First-principles data

With optB88-vdW//rev-vdW-DF2, we obtain for SiHCl2 adsorbed on Si-terminated Mo3Si(110) precovered with 8.9 Cl per nm² (1.35 nm² cell) (remark: the same calculation in rev-vdW-DF2 missed its lab check on clean surfaces; the layer rearranges into a higher form than its reference, and a lower one may exist) a formation energy referenced to gas-phase HCl, SiH4 and H2 of -0.79 eV and a change in adsorption energy relative to the clean surface (positive = weaker binding) of 2.05 eV. With HSE06 hybrid DFT, we obtain for a defect pair of a manganese atom occupying a gallium lattice site and a silicon atom occupying a gallium lattice site in GaN (gallium nitride) (charge +1, spin 2, about Cs symmetry, nucleus: Ga with 4 N at 1.94 to 1.98 Å, 3.19 Å from the atom with the most spin) (remark: the isotropic part lacks core polarization) a gallium-69 hyperfine parameter along the principal axis of weakest coupling of 12.0 MHz, an intermediate-magnitude principal value of the ⁶⁹Ga hyperfine tensor of 12.1 MHz and a ⁶⁹Ga A-tensor eigenvalue of largest magnitude of 14.1 MHz. With HSE06 hybrid DFT, we obtain for an N dangling bond backed by three Ga, with the N replaced by O, near the Al2SiO5/GaN(0001) interface (at a depth of 1.3 Å in GaN, measured from interface 2 between its N face (000-1) and Al2SiO5) (remark: one site in one model) a net spin magnetic moment in charge state 0 of 0.00 μB, a shortest bond length of the O atom, to Ga, charge state 0 of 1.902 Å and an IAO charge of the O atom, charge state 0 of -0.74 e. Calculations on ZnTe (space group F-43m) doped with 2.8×10²⁰ cm⁻³ Ga occupying 1.56% of the Zn sublattice (neutral dopant superlattice, r2SCAN+rVV10 cell parameters of the undoped host) with r2SCAN meta-GGA (remark: not checked against measurements) yield a mean linear eigenstrain of the cell of 0.105 %, a fractional lattice constant change divided by dopant number density of 3.77 Å³ and a calculated change in Eg due only to the lattice strain from the dopants of -0.016 eV. Calculations on substitutional In on an Si site near the amorphous SiO2/amorphous InGaZnO4 interface (1.4 Å from interface 1 in a-SiO2, coordinated by 4 O) with HISS (remark: one site in one model; shallow levels aren't counted) yield a thermodynamically stable charge state with EF at the valence band maximum of amorphous InGaZnO4 of 1 e and a most stable charge state when EF lies at the CBM of a-InGaZnO4 of -1 e. With rev-vdW-DF2, we obtain for an ordered monolayer of the sulfonic acid C4H10O3S (R-SO3H → RSO3* + ½ H2, R = butyl) on clean rhodium (111) surface (Γ = 3.22 molecules nm⁻², 1/cell) (remark: this kind of calculation missed its lab check; such tilts were far too large) an inclination of the molecular tails to the surface normal of 76 °. Calculations on lone rhenium atom on a free-standing one-layer 1T-PtS2 membrane with two S vacancies, one in each face and as near each other as possible with r2SCAN+rVV10 (remark: this method missed its lab check; the empty opening is metastable; a lower state that displaces an atom of the sheet isn't counted) yield an E_ads at the most favorable site, referenced to the isolated atom, positive for binding of 5.86 eV and a formation energy at the most stable site, referenced to bulk Re of 2.10 eV. With r2SCAN+rVV10, we obtain for a single W adatom on Mo(110) with Mg in a quarter of its top layer (remark: not checked against measurements; the added element's arrangement is assumed) a hopping barrier along the easiest diffusion direction of 2.335 eV and a barrier for replacement of a surface-layer atom by the adatom (exchange process) of 2.188 eV. With r2SCAN meta-GGA, we obtain for diffusion of the pair of substitutional Mg and a vacancy on Cu sites along the Σ5 (310)[001] symmetric tilt grain boundary in θ-CuAl2 (remark: not checked against measurements; the defect's lowest form includes an antisite, and might come apart) a segregation energy relative to the same defect in bulk CuAl2 (negative = favourable) of -0.51 eV. Calculations on the product complex of the gas-phase abstraction In(CH3)3 + O → In(CH2)(CH3)2 + OH (triplet) with ωB97X-D3(BJ) yield a C–H distance (bond broken in the reaction) of 3.39 Å, a C-H Mayer bond order (bond broken by the reaction) of 0.00, an O-H internuclear distance for the bond formed in going from reactants to products of 0.96 Å and a Mayer bond order of the O–H bond formed in the reaction of 0.96. With ωB97X-D3(BJ), we obtain for the transition state for protolytic elimination of CH3CHCH2 from Co(CH2CHCH2)(CO)3 + CH3CH(CH3)OH to form Co(CH3CH(CH3)O)(CO)3 in the gas phase (singlet reaction channel) an imaginary frequency ν‡ (absolute value) of 1403 1/cm and a q_Hirshfeld (first reactant fragment) of 0.00 e. Calculations on the etch step *TiF + HF(g) → *TiF-F + H (on 1 O), where F is shared with Ti (HF splitting its H-F bond) on fluorinated anatase TiO2(101), with 5.2 terminal F and 5.2 bridging F per nm² (at a site with one Ti that starts bonded to O at 1.86, O at 1.93, O at 1.93, O at 1.96, O at 2.00 and F at 1.98 Å, 1.16 nm² cell) with r2SCAN+rVV10 (remark: charges from the smooth valence density) yield a net charge of the gas-derived atoms at the transition state from Bader analysis of -0.02 e. With rev-vdW-DF2, we obtain for the reaction SiH3CH3* → SiH2CH3* + H* on Si-terminated C54-TiSi2(111) precovered with 1.7 C6H6 per nm² (1.82 nm² cell) (remark: this method missed its lab check on clean surfaces' barriers; an adsorbed state may be short-lived) an activation barrier relative to the adsorbed reactant of 0.07 eV. With r2SCAN meta-GGA, we obtain for an O atom (bonded to 3 Ga at 1.91 to 2.00 Å) in amorphous indium-gallium oxide (1:2 In:Ga) (sample 3, generated by quenching, no defect introduced) (remark: such values missed their lab check; a learned potential made the glass) a NQCC C_Q for ¹⁷O of 5.53 MHz and an EFG asymmetry parameter η of 0.17. With r2SCAN on HSE06 geometries, we obtain for a defect pair of a lanthanum atom occupying a hafnium lattice site and an yttrium atom occupying a zirconium lattice site in HfZrO4 (HZO) (Pc) (polar orthorhombic phase, Hf and Zr in alternate (001) planes, charge -1, spin 1/2, about C1 symmetry, nucleus: Y with 7 O at 2.16 to 2.37 Å, part of the defect, 6.97 Å from the atom with the most spin) (remark: this charge is never the stable one; the defect's images may have set the spin's place; the isotropic part lacks core polarization) a ⁸⁹Y Fermi contact coupling a_iso of 0.17 MHz and a ⁸⁹Y dipolar hyperfine coupling constant T (A∥ = A_iso + 2T) of -0.02 MHz. Calculations on the cyclic surface species cyclo[CH(SiH3)CHCHCHCH] on the mixed silicon/titanium-terminated Ti5Si3(0001) face with detailed balance with unit sticking on rev-vdW-DF2 (remark: this method missed its lab check on binding energies; the program warned about an electronic state; some starts fell apart, so it may be short-lived) yield a log10 of the desorption rate constant in s⁻¹ at 200 °C of -10.0, a log10 of the desorption rate constant in s⁻¹ at 300 °C of -5.1 and a log10 of the desorption rate constant in s⁻¹ at 400 °C of -1.7.